Q: What does DFT (PBEsol) give for C in fcc Ir: grain-boundary diffusion, Σ9 (221)[11̄0] symmetric tilt (remark: the same calculation in r2SCAN missed its lab check)?
A: The segregation energy relative to the most stable site in bulk Ir (negative = favourable) is -1.71 eV.